Relaxed structures from a DFT study of B substituting for Si at the coincidence interface of Si-terminated NiSi2(111) with O-terminated α-quartz SiO2(0001)

They can include metastable forms and reference structures, such as a clean host or a free molecule. Learned potentials proposed many of the starting structures, and made any amorphous part.

A periodic cell (BNi37O48Si93), relaxed in r2SCAN with the first 33 atoms held:
179
Lattice="9.52 3.2978 0 -7.616 6.5957 0 -0.1953 -0.3357 27.5296" pbc="T T T"
Si -4.753 6.442 22.61
Si -0.022 7.899 22.603
Si -1.244 3.285 22.786
Si 3.394 4.51 22.949
O 3.27 1.289 23.214
O 0.032 6.485 23.381
O -1.68 4.636 23.582
O -0.311 2.35 23.738
O 7.643 2.522 23.679
O -5.038 5.407 23.823
O 2.839 5.8 23.769
O 3.867 3.497 24.172
Si -0.934 5.776 24.534
Si 3.783 1.877 24.675
Si 0.15 2.378 25.323
Si 2.154 5.787 25.291
Si 0.15 8.963 25.319
Si -5.512 5.615 25.396
Si 5.957 5.669 25.535
Ni -1.815 7.686 25.906
Ni 2.075 1.288 26.141
Ni 4.016 4.518 26.146
Ni 0.282 4.607 26.116
Ni 2.062 7.893 26.2
Ni -1.741 1.216 26.251
Ni -3.65 4.499 26.314
Si 5.871 3.309 26.742
Si 0.188 0.184 26.756
Si 2.116 3.443 26.841
Si -1.652 3.479 26.819
Si -3.659 6.703 26.821
Si 3.953 6.721 26.774
Si 0.157 6.785 26.802
Si -1.546 8.132 0.727
Si 4.198 4.817 0.849
Si -1.51 1.582 0.93
Si 2.3 1.591 0.864
Si 0.424 4.883 0.852
Si 2.29 8.181 0.9
Si -3.372 4.903 0.968
Ni 6.106 3.728 1.644
Ni 4.215 7.036 1.642
Ni 0.398 0.489 1.707
Ni -1.47 3.777 1.728
Ni 2.307 3.774 1.734
Ni -3.417 7.093 1.72
Ni 0.371 7.084 1.68
Si 4.206 2.673 2.446
Si 6.123 5.947 2.407
Si -5.321 5.958 2.411
Si -1.504 5.987 2.444
Si 2.286 5.983 2.408
Si 0.395 9.27 2.417
Si 0.414 2.673 2.457
Si 0.392 0.479 4.019
Si -1.494 3.782 4.029
Si 2.312 3.767 4.026
Si 6.102 3.769 3.968
Si -3.41 7.07 4.015
Si 0.396 7.08 3.988
Si 4.202 7.06 3.975
Ni 6.104 5.97 4.75
Ni 0.405 2.675 4.799
Ni 4.22 2.668 4.79
Ni -5.318 5.947 4.757
Ni -1.497 5.982 4.786
Ni 2.297 5.984 4.752
Ni 0.385 9.276 4.755
Si 2.31 1.536 5.543
Si -1.529 1.585 5.539
Si -3.408 4.866 5.546
Si 4.198 4.88 5.516
Si 2.296 8.17 5.536
Si 0.423 4.89 5.56
Si -1.497 8.17 5.571
Si 4.21 2.619 7.117
Si 0.401 2.666 7.12
Si -1.458 5.995 7.123
Si 0.373 9.281 7.097
Si -5.309 5.843 7.192
Si 2.388 6.024 7.172
Si 6.013 6.025 7.174
Ni 2.299 1.522 7.821
Ni -1.534 1.587 7.821
Ni 4.189 4.768 7.776
Ni -3.311 4.921 7.825
Ni 2.22 8.204 7.809
Ni 0.441 4.885 7.854
Ni -1.488 8.168 7.906
Si 0.38 0.461 8.599
Si 2.31 3.734 8.611
Si -1.485 3.772 8.588
Si 6.088 3.783 8.617
Si -3.399 7.059 8.646
Si 0.424 7.079 8.682
Ni 4.208 7.064 8.878
Si 4.169 5.046 10.098
Si -1.495 1.497 10.152
Si 2.324 1.555 10.176
Si -3.486 4.75 10.206
Si 0.376 4.904 10.211
Si 2.494 8.075 10.198
Si -1.459 8.2 10.315
Ni -1.488 3.701 10.813
Ni 0.456 0.433 10.852
Ni 2.252 3.782 10.862
Ni 6.023 3.844 10.871
Ni -3.373 7.01 10.91
Ni 0.485 7.146 10.958
Si 4.149 2.615 11.542
Ni 4.32 7.053 11.462
Si 0.331 2.616 11.707
Si -1.422 5.945 11.665
Si -5.289 5.995 11.7
Si 7.989 2.82 11.772
Si 2.218 5.921 11.752
Si -3.191 2.62 11.89
Ni 4.081 4.776 12.523
B -1.374 2.981 12.955
Si -1.413 0.991 13.71
Si 4.031 6.788 13.68
Si -1.062 4.868 13.777
Si 3.783 3.004 13.919
O 2.879 7.717 14.397
O -0.161 0.295 14.543
O 0.451 4.837 14.472
O 4.704 1.813 14.557
O 2.316 2.888 14.642
O 6.846 4.381 14.781
O -1.924 5.857 14.775
O 5.238 6.664 14.783
Si 2.133 8.826 15.341
Si 1.309 3.88 15.468
Si -2.598 7.124 15.522
Si 6.046 5.52 15.623
O 0.774 8.184 15.935
O -3.973 6.565 16.132
O 0.276 2.969 16.337
O 2.269 4.778 16.433
O -2.395 3.062 16.483
O 4.949 4.698 16.489
O -6.447 5.905 16.593
O -1.669 7.69 16.715
Si -0.197 8.113 17.225
Si -1.014 3.147 17.32
Si -5.014 6.159 17.281
Si 3.591 4.631 17.376
O 7.355 2.924 18.027
O -0.865 4.594 18.006
O 3.546 3.196 18.11
O -4.548 4.809 18.058
O 0.328 6.963 18.234
O 2.462 0.772 18.333
O -1.082 2 18.441
O 3.63 5.834 18.438
Si -0.312 5.713 19.032
Si 3.004 2.061 19.128
Si 7.859 3.972 19.157
Si 4.299 7.118 19.155
O 1.736 2.636 19.948
O -1.598 6.205 19.871
O 3.13 7.917 19.9
O -0.43 0.083 19.995
O 0.886 5.129 19.958
O 4.234 1.619 20.082
O -4.108 3.323 20.219
O 6.622 4.314 20.159
Si 1.115 3.805 20.87
Si -2.474 7.122 20.862
Si 2.332 8.93 20.851
Si 5.901 5.386 21.147
O -0.359 3.481 21.444
O -3.475 6.104 21.658
O -6.122 6.469 21.74
O 1.29 8.025 21.69
O -1.427 7.957 21.788
O 4.618 4.772 21.933
O 2.14 3.987 22.096
O -2.602 2.567 22.303

A periodic cell (BNi37O48Si93), relaxed in r2SCAN with the first 33 atoms held:
179
Lattice="9.52 3.2978 0 -7.616 6.5957 0 -0.1953 -0.3357 27.5296" pbc="T T T"
Si -4.753 6.442 22.61
Si -0.022 7.899 22.603
Si -1.244 3.285 22.786
Si 3.394 4.51 22.949
O 3.27 1.289 23.214
O 0.032 6.485 23.381
O -1.68 4.636 23.582
O -0.311 2.35 23.738
O 7.643 2.522 23.679
O -5.038 5.407 23.823
O 2.839 5.8 23.769
O 3.867 3.497 24.172
Si -0.934 5.776 24.534
Si 3.783 1.877 24.675
Si 0.15 2.378 25.323
Si 2.154 5.787 25.291
Si 0.15 8.963 25.319
Si -5.512 5.615 25.396
Si 5.957 5.669 25.535
Ni -1.815 7.686 25.906
Ni 2.075 1.288 26.141
Ni 4.016 4.518 26.146
Ni 0.282 4.607 26.116
Ni 2.062 7.893 26.2
Ni -1.741 1.216 26.251
Ni -3.65 4.499 26.314
Si 5.871 3.309 26.742
Si 0.188 0.184 26.756
Si 2.116 3.443 26.841
Si -1.652 3.479 26.819
Si -3.659 6.703 26.821
Si 3.953 6.721 26.774
Si 0.157 6.785 26.802
Si -1.541 8.138 0.724
Si 4.203 4.823 0.847
Si 0.432 4.89 0.849
Si -1.501 1.588 0.929
Si 2.306 1.595 0.862
Si 2.297 8.189 0.898
Si -3.362 4.908 0.965
Ni 6.112 3.737 1.64
Ni 4.223 7.044 1.635
Ni 0.406 0.497 1.706
Ni -1.457 3.784 1.723
Ni 2.313 3.78 1.73
Ni -3.408 7.098 1.712
Ni 0.379 7.094 1.673
Si 4.214 2.678 2.436
Si -5.311 5.967 2.407
Si -1.494 5.995 2.436
Si 2.295 5.991 2.398
Si 6.134 5.959 2.398
Si 0.401 9.279 2.411
Si 0.424 2.679 2.46
Si 0.406 0.488 4.019
Si -1.471 3.794 4.022
Si 2.323 3.774 4.019
Si 6.113 3.782 3.961
Si -3.394 7.075 4.004
Si 0.41 7.095 3.978
Si 4.218 7.073 3.965
Ni 2.311 5.995 4.735
Ni 6.125 5.99 4.733
Ni 0.394 9.292 4.749
Ni 0.422 2.679 4.809
Ni 4.231 2.67 4.773
Ni -5.301 5.957 4.752
Ni -1.476 5.993 4.774
Si 2.331 1.541 5.546
Si -1.52 1.599 5.542
Si -3.388 4.884 5.538
Si 4.22 4.89 5.478
Si 2.307 8.182 5.519
Si 0.443 4.901 5.551
Si -1.483 8.18 5.559
Si 4.231 2.628 7.096
Si 0.423 2.674 7.128
Si 7.996 2.708 7.091
Si -1.427 6.019 7.109
Si 2.406 6.048 7.146
Si -5.289 5.865 7.185
Si 6.039 6.058 7.155
Ni 4.223 4.788 7.716
Ni 2.327 1.535 7.834
Ni -1.534 1.602 7.83
Ni 0.469 4.896 7.845
Ni -3.278 4.963 7.817
Ni 2.227 8.232 7.783
Ni -1.472 8.184 7.893
Si 0.399 0.483 8.582
Si -1.464 3.792 8.561
Si 2.356 3.754 8.588
Si 6.089 3.785 8.643
Si -3.367 7.094 8.676
Si 0.438 7.101 8.66
Ni 4.231 7.096 8.782
Si 4.195 5.108 9.977
Si -1.492 1.518 10.16
Si 2.416 1.611 10.21
Si -3.457 4.827 10.173
Si 0.423 4.931 10.193
Si 2.508 8.125 10.154
Si -1.479 8.232 10.334
Ni 0.487 0.482 10.824
Ni -1.47 3.744 10.787
Ni 2.334 3.84 10.841
Ni 6.026 3.835 10.907
Ni 0.499 7.171 10.927
Ni -3.339 7.065 10.959
Ni 4.324 7.18 11.376
Si 0.48 2.675 11.552
Si -3.274 2.661 11.736
Si 8.034 2.796 11.726
Si -1.382 5.98 11.671
Si 2.236 5.974 11.722
Si -5.28 6.077 11.709
Si 4.083 2.619 11.976
Ni 4.161 4.917 12.239
Si -1.302 2.969 13.084
Si 4.096 6.769 13.591
Si 8.073 3.991 13.796
Si -0.884 5.121 13.845
B 3.56 2.371 14.007
O 2.954 7.643 14.378
O 2.401 2.91 14.511
O 0.628 4.981 14.511
O -0.179 0.128 14.66
O 5.232 6.456 14.74
O 4.398 1.65 14.794
O 6.778 4.168 14.807
O -1.852 5.925 14.863
Si 1.461 3.893 15.411
Si 2.535 8.834 15.402
Si 6.085 5.391 15.636
Si -2.327 7.233 15.683
O -5.631 6.139 16.044
O -1.028 8.022 16.203
O -2.274 2.972 16.345
O 0.384 3.001 16.257
O 2.431 4.742 16.391
O 1.584 8.255 16.565
O 5.079 4.687 16.676
O -3.195 6.674 16.916
Si -0.926 3.157 17.226
Si -4.674 6.202 17.346
Si 0.144 8.225 17.294
Si 3.66 4.594 17.444
O -0.849 4.627 17.881
O 7.457 3.003 18.085
O -4.582 4.749 18.051
O 3.548 3.15 18.151
O 0.205 7.001 18.323
O 2.386 0.731 18.364
O -0.974 2.067 18.408
O 3.596 5.795 18.514
Si -0.355 5.669 19.018
Si 2.991 2.008 19.157
Si 7.892 4.104 19.185
Si 4.204 7.138 19.178
O 3.001 8.012 19.781
O 0.868 5.062 19.894
O -1.639 6.059 19.908
O 1.747 2.586 19.997
O -0.486 0.226 20.145
O 4.244 1.534 20.061
O 6.587 4.504 20.066
O -4.263 3.431 20.337
Si 1.111 3.785 20.868
Si -2.463 7.058 20.867
Si 2.296 8.98 20.854
Si 5.856 5.464 21.156
O -0.362 3.471 21.442
O -3.463 6.077 21.696
O -6.1 6.456 21.719
O -1.404 7.929 21.745
O 1.296 8.031 21.693
O 4.625 4.749 21.936
O 2.134 4.014 22.086
O -2.617 2.594 22.301

A periodic cell (BNi37O48Si93), relaxed in r2SCAN with the first 33 atoms held:
179
Lattice="9.52 3.2978 0 -7.616 6.5957 0 -0.1953 -0.3357 27.5296" pbc="T T T"
Si -4.753 6.442 22.61
Si -0.022 7.899 22.603
Si -1.244 3.285 22.786
Si 3.394 4.51 22.949
O 3.27 1.289 23.214
O 0.032 6.485 23.381
O -1.68 4.636 23.582
O -0.311 2.35 23.738
O 7.643 2.522 23.679
O -5.038 5.407 23.823
O 2.839 5.8 23.769
O 3.867 3.497 24.172
Si -0.934 5.776 24.534
Si 3.783 1.877 24.675
Si 0.15 2.378 25.323
Si 2.154 5.787 25.291
Si 0.15 8.963 25.319
Si -5.512 5.615 25.396
Si 5.957 5.669 25.535
Ni -1.815 7.686 25.906
Ni 2.075 1.288 26.141
Ni 4.016 4.518 26.146
Ni 0.282 4.607 26.116
Ni 2.062 7.893 26.2
Ni -1.741 1.216 26.251
Ni -3.65 4.499 26.314
Si 5.871 3.309 26.742
Si 0.188 0.184 26.756
Si 2.116 3.443 26.841
Si -1.652 3.479 26.819
Si -3.659 6.703 26.821
Si 3.953 6.721 26.774
Si 0.157 6.785 26.802
Si -1.56 8.147 0.724
Si 4.183 4.838 0.845
Si 0.409 4.907 0.848
Si -1.527 1.606 0.926
Si 2.284 1.613 0.86
Si 2.276 8.204 0.896
Si -3.39 4.927 0.964
Ni 6.089 3.749 1.632
Ni 4.198 7.06 1.633
Ni 0.38 0.516 1.692
Ni -1.487 3.805 1.716
Ni 2.288 3.801 1.726
Ni -3.439 7.116 1.712
Ni 0.356 7.112 1.674
Si 0.394 2.7 2.444
Si 4.187 2.699 2.43
Si -5.344 5.984 2.401
Si -1.523 6.016 2.427
Si 2.269 6.011 2.401
Si 6.106 5.974 2.39
Si 0.377 9.3 2.409
Si 0.361 0.524 4.003
Si -1.525 3.828 4.011
Si 2.28 3.812 4.013
Si 6.072 3.808 3.95
Si -3.445 7.11 4.002
Si 0.369 7.128 3.979
Si 4.174 7.101 3.961
Ni 7.973 2.734 4.745
Ni -5.358 5.989 4.745
Ni 2.269 6.032 4.742
Ni 6.077 6.009 4.723
Ni 0.369 2.721 4.78
Ni 4.186 2.711 4.765
Ni -1.529 6.032 4.762
Si -1.563 1.638 5.532
Si 2.274 1.584 5.515
Si -3.442 4.911 5.511
Si 0.389 4.941 5.533
Si 4.171 4.926 5.491
Si -1.529 8.222 5.543
Si 2.257 8.217 5.534
Si 0.353 2.731 7.095
Si 4.162 2.687 7.082
Si 7.94 2.766 7.08
Si -1.505 6.061 7.092
Si 5.971 6.085 7.14
Si -5.369 5.897 7.174
Si 2.352 6.093 7.154
Ni 2.248 1.588 7.789
Ni -1.582 1.669 7.827
Ni 4.156 4.834 7.751
Ni -3.361 4.98 7.778
Ni 0.397 4.951 7.818
Ni 2.148 8.272 7.813
Ni -1.536 8.245 7.868
Si 2.271 3.807 8.549
Si 0.329 0.535 8.572
Si -1.536 3.856 8.563
Si 6.046 3.857 8.604
Si -3.448 7.124 8.582
Si 0.356 7.142 8.666
Ni 4.147 7.136 8.835
Si 2.271 1.636 10.123
Si -3.594 4.819 10.136
Si 4.126 5.131 10.067
Si -1.56 1.603 10.164
Si 0.349 4.97 10.153
Si 2.407 8.16 10.192
Si -1.55 8.3 10.248
Ni 0.391 0.533 10.822
Ni -1.554 3.839 10.815
Ni 2.239 3.877 10.793
Ni -3.462 7.075 10.836
Ni 5.975 3.921 10.867
Ni 0.37 7.19 10.97
Ni 4.211 7.152 11.439
Si 4.077 2.66 11.548
Si -1.563 6.046 11.487
Si 0.389 2.727 11.581
Si 7.947 2.878 11.727
Si 2.16 5.997 11.713
Si -5.369 6.09 11.664
Si -3.345 2.732 11.793
Ni 4.01 4.841 12.498
Si -1.339 3.28 13.121
Si 4.056 6.73 13.689
Si 8.115 4.163 13.761
Si 3.725 3.028 13.863
B -0.918 4.953 14.358
O 2.908 7.638 14.434
O -0.14 0.2 14.571
O 4.664 1.874 14.576
O 2.254 2.945 14.616
O -1.733 6.027 14.564
O 6.844 4.294 14.809
O 5.276 6.619 14.793
O 0.332 4.91 14.901
Si 2.214 8.76 15.385
Si -2.506 7.173 15.45
Si 1.332 3.83 15.622
Si 6.081 5.477 15.634
O 0.885 8.134 16.043
O -3.797 6.43 16.057
O -2.312 3.026 16.433
O 0.36 2.843 16.474
O 2.332 4.7 16.546
O 5.014 4.688 16.554
O -6.302 5.884 16.565
O -1.603 7.712 16.671
Si -4.871 6.189 17.232
Si -0.157 8.108 17.269
Si -0.988 3.112 17.361
Si 3.672 4.673 17.46
O 7.368 2.932 18.042
O -0.848 4.598 17.965
O 2.594 0.917 18.133
O -4.428 4.926 18.151
O 3.679 3.327 18.332
O 0.301 6.969 18.316
O 3.68 5.981 18.38
O -1.15 2.032 18.528
Si 3.065 2.075 19.144
Si -0.298 5.666 19.051
Si 7.84 3.963 19.199
Si 4.368 7.197 19.179
O 0.925 5.047 19.916
O -1.574 6.094 19.937
O 3.183 7.961 19.932
O -0.424 0.086 20.003
O 1.756 2.55 19.969
O 4.253 1.519 20.078
O -4.064 3.324 20.223
O 6.601 4.27 20.203
Si 1.132 3.745 20.869
Si -2.454 7.052 20.884
Si 2.338 8.943 20.872
Si 5.904 5.381 21.163
O -0.351 3.46 21.442
O -3.475 6.06 21.682
O 1.293 8.024 21.688
O -6.131 6.499 21.76
O -1.422 7.934 21.78
O 4.608 4.788 21.931
O 2.151 3.966 22.09
O -2.599 2.558 22.314

A periodic cell (BNi37O48Si93), relaxed in r2SCAN with the first 33 atoms held:
179
Lattice="9.52 3.2978 0 -7.616 6.5957 0 -0.1953 -0.3357 27.5296" pbc="T T T"
Si -4.753 6.442 22.61
Si -0.022 7.899 22.603
Si -1.244 3.285 22.786
Si 3.394 4.51 22.949
O 3.27 1.289 23.214
O 0.032 6.485 23.381
O -1.68 4.636 23.582
O -0.311 2.35 23.738
O 7.643 2.522 23.679
O -5.038 5.407 23.823
O 2.839 5.8 23.769
O 3.867 3.497 24.172
Si -0.934 5.776 24.534
Si 3.783 1.877 24.675
Si 0.15 2.378 25.323
Si 2.154 5.787 25.291
Si 0.15 8.963 25.319
Si -5.512 5.615 25.396
Si 5.957 5.669 25.535
Ni -1.815 7.686 25.906
Ni 2.075 1.288 26.141
Ni 4.016 4.518 26.146
Ni 0.282 4.607 26.116
Ni 2.062 7.893 26.2
Ni -1.741 1.216 26.251
Ni -3.65 4.499 26.314
Si 5.871 3.309 26.742
Si 0.188 0.184 26.756
Si 2.116 3.443 26.841
Si -1.652 3.479 26.819
Si -3.659 6.703 26.821
Si 3.953 6.721 26.774
Si 0.157 6.785 26.802
Si -1.554 8.142 0.727
Si 4.189 4.827 0.849
Si -1.518 1.593 0.931
Si 2.289 1.599 0.864
Si 0.416 4.894 0.852
Si 2.28 8.192 0.9
Si -3.38 4.914 0.968
Ni 6.095 3.742 1.647
Ni 4.206 7.048 1.64
Ni 0.387 0.499 1.712
Ni -1.476 3.789 1.73
Ni 2.296 3.785 1.734
Ni -3.428 7.104 1.717
Ni 0.36 7.097 1.681
Si 4.195 2.684 2.447
Si -5.331 5.971 2.414
Si -1.516 6 2.445
Si 2.277 5.995 2.406
Si 6.114 5.964 2.409
Si 0.382 9.283 2.421
Si 0.406 2.683 2.464
Si 0.374 0.494 4.026
Si -1.503 3.802 4.031
Si 2.295 3.784 4.026
Si 6.085 3.793 3.97
Si -3.426 7.089 4.012
Si 0.379 7.101 3.989
Si 4.188 7.082 3.974
Ni 2.281 6.005 4.748
Ni 0.394 2.687 4.811
Ni 4.202 2.686 4.788
Ni -5.333 5.968 4.762
Ni -1.515 6.003 4.787
Ni 6.091 6.001 4.752
Ni 0.361 9.296 4.764
Si -1.55 1.608 5.546
Si 4.186 4.902 5.501
Si 2.276 8.192 5.531
Si 2.3 1.552 5.561
Si -3.424 4.896 5.562
Si 0.406 4.91 5.554
Si -1.521 8.188 5.582
Si 4.189 2.643 7.114
Si 0.385 2.683 7.131
Si 7.953 2.715 7.107
Si -1.481 6.027 7.124
Si -5.334 5.875 7.203
Si 2.364 6.056 7.165
Si 5.995 6.071 7.176
Ni -1.566 1.617 7.83
Ni 4.179 4.803 7.751
Ni 0.419 4.907 7.842
Ni 2.185 8.238 7.797
Ni 2.292 1.546 7.853
Ni -3.331 4.973 7.851
Ni -1.525 8.191 7.926
Si 0.359 0.494 8.589
Si -1.507 3.806 8.572
Si 2.3 3.767 8.579
Si 6.056 3.801 8.624
Si -3.415 7.097 8.718
Si 0.39 7.107 8.669
Ni 4.179 7.11 8.846
Si 4.147 5.096 10.044
Si -1.551 1.527 10.163
Si 2.379 1.628 10.242
Si -3.539 4.828 10.23
Si 0.368 4.93 10.194
Si 2.458 8.12 10.183
Si -1.579 8.254 10.372
Ni 0.433 0.482 10.826
Ni -1.532 3.755 10.801
Ni 2.296 3.828 10.818
Ni 5.942 3.849 10.873
Ni 0.439 7.163 10.931
Ni -3.423 7.111 11.026
B 4.025 2.67 11.494
Ni 4.247 7.107 11.454
Si 0.413 2.676 11.552
Si 7.955 2.803 11.708
Si -5.349 6.04 11.734
Si -1.452 5.989 11.68
Si 2.199 5.962 11.711
Si 6.179 5.945 11.774
Ni 4.056 4.73 12.372
Si -1.361 3.003 13.102
Si 3.736 2.853 13.57
Si 4.041 6.572 13.695
Si 8.082 3.994 13.773
Si -0.907 5.181 13.862
O 2.301 2.889 14.404
O -0.139 0.051 14.531
O 4.681 1.85 14.461
O 0.613 4.993 14.477
O 2.904 7.485 14.469
O 5.268 6.462 14.787
O 6.843 4.155 14.853
O -1.727 6.083 14.916
Si 1.44 3.891 15.363
Si 2.187 8.625 15.382
Si -2.579 7.299 15.554
Si 6.118 5.379 15.66
O 0.82 8.051 16.022
O -3.909 6.616 16.143
O 0.386 3.016 16.253
O 2.463 4.706 16.326
O -2.263 2.978 16.376
O -6.36 5.805 16.568
O 5.107 4.645 16.674
O -1.708 7.952 16.747
Si -0.91 3.165 17.242
Si -4.96 6.163 17.273
Si -0.195 8.177 17.276
Si 3.67 4.622 17.413
O -0.833 4.639 17.89
O 7.488 3.018 18.008
O -4.474 4.844 18.093
O 3.542 3.236 18.215
O 2.438 0.802 18.284
O 0.218 7.029 18.331
O -0.961 2.073 18.425
O 3.612 5.898 18.394
Si -0.333 5.683 19.023
Si 4.271 7.17 19.146
Si 3.004 2.035 19.151
Si 7.91 4.079 19.154
O 3.069 8.006 19.804
O 0.891 5.062 19.89
O -1.62 6.066 19.915
O 1.746 2.566 20.01
O -0.46 0.184 20.092
O 4.25 1.533 20.05
O 6.615 4.443 20.074
O -4.212 3.379 20.282
Si 2.312 8.964 20.848
Si 1.117 3.78 20.866
Si -2.462 7.058 20.864
Si 5.877 5.427 21.142
O -0.358 3.483 21.445
O -3.468 6.077 21.688
O -6.11 6.46 21.734
O 1.294 8.029 21.685
O -1.411 7.929 21.754
O 4.629 4.749 21.934
O 2.137 4.011 22.087
O -2.608 2.581 22.292

A periodic cell (BNi37O48Si93), relaxed in r2SCAN with the first 33 atoms held:
179
Lattice="9.52 3.2978 0 -7.616 6.5957 0 -0.1953 -0.3357 27.5296" pbc="T T T"
Si -4.753 6.442 22.61
Si -0.022 7.899 22.603
Si -1.244 3.285 22.786
Si 3.394 4.51 22.949
O 3.27 1.289 23.214
O 0.032 6.485 23.381
O -1.68 4.636 23.582
O -0.311 2.35 23.738
O 7.643 2.522 23.679
O -5.038 5.407 23.823
O 2.839 5.8 23.769
O 3.867 3.497 24.172
Si -0.934 5.776 24.534
Si 3.783 1.877 24.675
Si 0.15 2.378 25.323
Si 2.154 5.787 25.291
Si 0.15 8.963 25.319
Si -5.512 5.615 25.396
Si 5.957 5.669 25.535
Ni -1.815 7.686 25.906
Ni 2.075 1.288 26.141
Ni 4.016 4.518 26.146
Ni 0.282 4.607 26.116
Ni 2.062 7.893 26.2
Ni -1.741 1.216 26.251
Ni -3.65 4.499 26.314
Si 5.871 3.309 26.742
Si 0.188 0.184 26.756
Si 2.116 3.443 26.841
Si -1.652 3.479 26.819
Si -3.659 6.703 26.821
Si 3.953 6.721 26.774
Si 0.157 6.785 26.802
Si -1.554 8.139 0.725
Si 4.188 4.825 0.848
Si 0.415 4.894 0.849
Si -1.524 1.593 0.928
Si 2.289 1.601 0.862
Si 2.281 8.192 0.898
Si -3.38 4.914 0.966
Ni 6.092 3.736 1.644
Ni 4.208 7.047 1.637
Ni 0.382 0.503 1.701
Ni -1.479 3.789 1.725
Ni 2.294 3.785 1.734
Ni -3.429 7.104 1.715
Ni 0.362 7.098 1.678
Si 4.192 2.683 2.445
Si -5.336 5.973 2.401
Si -1.515 6.001 2.438
Si 2.277 5.996 2.403
Si 6.113 5.959 2.403
Si 0.382 9.284 2.417
Si 0.402 2.685 2.459
Si 0.369 0.501 4.012
Si -1.508 3.8 4.023
Si 2.293 3.787 4.024
Si 6.082 3.783 3.966
Si -3.43 7.088 4.007
Si 0.38 7.101 3.983
Si 4.19 7.08 3.969
Ni -5.345 5.97 4.741
Ni 2.285 6.009 4.745
Ni 6.091 5.985 4.745
Ni 0.387 2.693 4.806
Ni 4.195 2.683 4.789
Ni -1.516 6.004 4.775
Ni 0.365 9.3 4.758
Si -1.547 1.606 5.545
Si 2.287 1.551 5.548
Si -3.433 4.891 5.517
Si 0.408 4.917 5.542
Si 4.182 4.899 5.503
Si 2.274 8.193 5.535
Si -1.518 8.192 5.566
Si 4.183 2.64 7.114
Si 0.379 2.696 7.124
Si 7.961 2.723 7.098
Si -1.485 6.026 7.108
Si -5.348 5.88 7.174
Si 2.372 6.061 7.162
Si 5.994 6.052 7.166
Ni 2.271 1.542 7.834
Ni -1.554 1.623 7.84
Ni 4.171 4.793 7.757
Ni 0.425 4.93 7.827
Ni -3.356 4.959 7.783
Ni 2.188 8.24 7.809
Ni -1.515 8.198 7.9
Si -1.515 3.826 8.538
Si 0.345 0.488 8.62
Si 2.285 3.765 8.578
Si 6.07 3.812 8.613
Si -3.418 7.08 8.644
Si 0.394 7.112 8.681
Ni 4.174 7.091 8.857
Si 4.146 5.078 10.063
Si -1.526 1.558 10.197
Si 2.296 1.566 10.181
Si -3.555 4.779 10.155
Si 0.363 4.948 10.178
Si 2.462 8.118 10.196
Si -1.483 8.236 10.313
Ni -1.529 3.818 10.753
Ni 2.24 3.811 10.819
Ni 0.403 0.456 10.88
Ni 5.994 3.867 10.862
Ni -3.399 7.013 10.911
Ni 0.461 7.188 10.964
Ni 4.264 7.096 11.46
Si 0.36 2.65 11.649
Si 4.116 2.608 11.561
Si -5.332 6.028 11.713
Si -1.44 5.999 11.656
Si 2.198 5.955 11.704
Si -3.297 2.651 11.796
Si 7.918 2.886 11.893
Ni 4.046 4.796 12.448
Si -1.41 3.209 13.065
Si 4.076 6.629 13.709
Si 3.735 3.074 13.844
B 7.921 3.55 13.948
Si -0.892 5.333 13.866
O 2.25 2.967 14.532
O 9.1 3.201 14.542
O 2.914 7.483 14.502
O 0.581 5.088 14.563
O 4.681 2.06 14.708
O 6.924 4.179 14.669
O 5.323 6.488 14.776
O -1.724 6.268 14.872
Si 2.133 8.583 15.408
Si 1.387 3.985 15.46
Si 6.168 5.332 15.568
Si -2.574 7.39 15.65
O -3.894 6.635 16.162
O 0.862 7.925 16.154
O 0.367 3.068 16.33
O -2.26 2.892 16.392
O 2.437 4.783 16.407
O 5.103 4.563 16.519
O -6.377 5.904 16.495
O -1.688 7.928 16.884
Si -0.945 3.182 17.285
Si -4.985 6.191 17.253
Si 3.724 4.603 17.384
Si -0.168 8.158 17.379
O -0.9 4.68 17.895
O 7.534 3.047 18.008
O -4.512 4.864 18.064
O 3.585 3.209 18.178
O 2.416 0.813 18.279
O 3.756 5.852 18.393
O -0.97 2.123 18.498
O 0.213 7.052 18.483
Si 3.033 2.028 19.136
Si -0.347 5.66 19.067
Si 4.307 7.169 19.146
Si 7.924 4.093 19.182
O 3.071 7.959 19.805
O 0.899 5.008 19.872
O 4.282 1.501 20.016
O 1.797 2.554 20.025
O -1.616 6.001 19.991
O -0.441 0.172 20.094
O 6.616 4.431 20.094
O -4.162 3.411 20.285
Si 2.321 8.938 20.843
Si 1.128 3.749 20.873
Si -2.455 7.045 20.88
Si 5.882 5.437 21.147
O -0.352 3.454 21.444
O -3.468 6.076 21.701
O -6.101 6.44 21.721
O 1.295 8.018 21.684
O -1.411 7.938 21.756
O 4.616 4.769 21.92
O 2.131 4.003 22.102
O -2.609 2.577 22.305
